Simulation summary

monoclinic Sc<sub>2</sub>GeO<sub>5</sub> (C2/c), uniaxial strain ε = +1% along [010] by PBEsol (remark: without LO-TO splitting) => highest Γ-point phonon frequency 816 cm-1
monoclinic InNbP<sub>2</sub>O<sub>8</sub> (C2/m), under 6 GPa by PET-OMAD-S (machine-learned potential) => atomic volume 12.9 Å^3/atom
orthorhombic Mn<sub>2</sub>Fe<sub>2</sub>PdPt<sub>5</sub>Ni<sub>6</sub> (Fmm2) by PBEsol => DOS within ~0.4 eV of E<sub>F</sub> 0.808 states/eV per atom, spin polarization ratio near the Fermi energy -13.87 %, maximum local spin moment 3.507 μB
monoclinic C<sub>4</sub>H<sub>10</sub>N<sub>4</sub>Se<sub>2</sub> (P2<sub>1</sub>/c) by rVV10 => reciprocal of the direction-averaged inverse hole effective mass 1.551 m0